{"formula": "amorphous Si3N4 with 4.3 NH2 and 4.3 NH per nm²", "case": "reaction [C7H5O2]* + MoCl5 → Cl* + [C7H5O2]MoCl4 at a full inhibitor layer of benzoic acid (bound by PhCOOH + NH2* → C7H5O2* + NH3; 4.3 per nm²), 1.16 nm² cell, gas at 10 Pa", "xc": "transition-state theory on r²SCAN+rVV10", "remark": "not checked against measurements; from a constrained structure, not a true saddle; its edge-sharing tetrahedra may be unusually reactive; one patch of a glass that a learned potential made; the final products' energy is unknown; the slab has a lower form; with estimated vibrations", "log10 of the net rate per site in s⁻¹, ignoring competing reactions (250 °C)": -37.0, "log10 of the net rate per site in s⁻¹, ignoring competing reactions (400 °C)": -29.2, "log10 of the net rate per site in s⁻¹, ignoring competing reactions (550 °C)": -24.3}
{"formula": "amorphous SiO2 surface with an OH density of 4.1 nm⁻²", "case": "reaction OH* + imidazole → N2C3H3* + H2O, A = 1.45 nm², P = 10 Pa", "xc": "transition-state theory on ωB97M-V//r²SCAN+rVV10", "remark": "r2SCAN+rVV10 missed its lab check on sticking probabilities; one patch of a glass that a learned potential made; the adsorbed and transition states count from slightly different forms of the surface; the reference surface relaxed to a lower form; the slab has a lower form", "log10 of the net rate per site in s⁻¹, ignoring competing reactions (150 °C)": -13.3, "log10 of the net rate per site in s⁻¹, ignoring competing reactions (250 °C)": -9.8, "log10 of the net rate per site in s⁻¹, ignoring competing reactions (350 °C)": -8.4, "log10 of the net rate per site in s⁻¹, ignoring competing reactions (450 °C)": -7.4}